First-principles data

| Compound | Theory | Remark | Migration energy of the Mn–vacancy pair on Cu sites along [1$\bar{1}$0] [eV] | Migration energy of the Mn–vacancy pair on Cu sites along [11$\bar{3}$] [eV] | Migration energy of the Mn interstitial or interstitialcy along [1$\bar{1}$0] [eV] |
|---|---|---|---|---|---|
| Mn diffusion along the Σ11 (332)[1$\bar{1}$0] symmetric tilt grain boundary in fcc Cu | RPBE | the same calculation in r2SCAN missed its lab check | 0.79 | 1.24 | 0.80 |